Calculations on L10 GaMn with r²SCAN yield a highest spin moment in any atom-centred sphere of 3.44 Bohr magnetons.

With r²SCAN, we obtain for Al2MgCa6 (Immm) a stiffness matrix element C44 of 12.4 GPa, a stiffness matrix element C55 of 16.3 GPa and a stiffness matrix element C66 of 19.4 GPa.

With HSE06, we obtain for LiSeH (Ama2) a calculated energy gap of 3.77 eV.

Calculations on V4SrK2O12 (P4/nbm) with r²SCAN shifted to the HSE06 gap yield a long-wavelength refractive index of 1.86, a high-frequency dielectric constant of 3.44, an index of refraction at 589 nm of 1.91, a birefringence Δn at long wavelengths of 0.073, a birefringence Δn at 589 nm of 0.072 and an Abbe number (νd) of 24.

With r²SCAN+U, we obtain for Rb2TlV2F7 (I4/mmm) a dNN(V–F) of 2.08 angstrom, a dNN(Rb–F) of 2.80 angstrom and a dNN(Tl–F) of 2.95 angstrom.

Calculations on AuLi4NaO4 (C2/m) with r²SCAN yield a me* of 1.20 m_e.

Calculations on Cm3NbO7 (Cmcm) with r²SCAN yield a highest spin moment in any atom-centred sphere of 6.43 Bohr magnetons, a mean spin splitting ⟨ΔEs⟩ of the filled bands (topmost 1 eV) of 0.008 eV, an average spin splitting in the lowest 1 eV of unoccupied states of 0.003 eV and an altermagnetic stabilisation energy, min E_other − min EAM of 0.4 meV per magnetic atom.

Calculations on NpBiN (P4/nmm) with r²SCAN yield a magnetization M of 1.14 μ_B/atom.

Calculations on Sc2RhPdAl4 (Amm2) with r²SCAN yield a stiffness matrix element C44 of 42.1 GPa, a stiffness matrix element C55 of 62.2 GPa and a stiffness matrix element C66 of 91.5 GPa.

Calculations on Ga3ZnIr2Ca2 (Cm) with r²SCAN yield a number of electrons in occupied 4p states per Ga atom of 2.4 and a normalized first moment of the occupied Ga 4p projected density of states about EF of -3.05 eV.

With r²SCAN, we obtain for Ag4CaP2 (R-3m) a formation energy per atom of -0.31 eV/atom.

Calculations on MgFeVP4O14 (P1) with HSE06 yield a calculated smallest direct gap of 2.35 eV.

With r²SCAN+rVV10, we obtain for C18H10Cl2N2 (P21/c) a mean Bader atomic volume of carbon of 10.0 Å³, a mean Bader atomic volume of hydrogen of 5.4 Å³, a mean Bader atomic volume of nitrogen of 13.6 Å³ and a mean Bader atomic volume of chlorine of 29.3 Å³.

With r²SCAN, we obtain for PuNd3Pr2N6 (C2/m) an abs(ms) on Pu (SOC, no 4f moments) of 3.87 Bohr magnetons and a total ms (with SOC, excl. 4f) of 4.36 μB per formula unit.

Calculations on CuAu9In2 (P4/mmm) with r²SCAN yield a shortest Au–Au bond length of 2.82 angstrom, a dNN(Cu–Au) of 2.82 angstrom and a dNN(Au–In) of 2.94 angstrom.

Calculations on TiKI3 (P1) with r²SCAN+U+rVV10 yield an electron effective mass for density of states calculations of 11 m_e, an effective density of states in the conduction band at 300 K of 8.6e+20 cm⁻³, an energy offset of the next same-spin conduction band of 0.38 eV, an energy of the opposite-spin conduction band minimum above the CBM of 0.00 eV, a mh of 5.5 m_e and a hole DOS effective mass of 5.8 m_e.